[OFR2] RuRh4 (10-11) surface (space group R-3m), film 6.9 angstroms in thickness (remark: doubtful: it includes the strain energy of another functional's geometry): surface energy σ = 2.75 J m⁻²
[MS-B86bl] CV2 (space group P-3m1): N(E) within ~0.4 eV of E_F = 0.545 states/eV per atom
[HSE] BaCa3O4 (space group Pm-3m) (remark: doubtful: the cell and its end members may not have kept one structure): mixing energy relative to BaO and CaO in the Fm-3m structure = 174.0 meV per atom
[HSE] Cd3O2S (space group Cc): a-axis lattice constant = 6.502 angstrom, b = 11.37 angstrom, cell parameter along the c axis = 6.463 angstrom, theoretical density = 5.893 g/cm3, mean NN distance = 2.249 angstrom, cell angle beta (conventional cell) = 108.8 °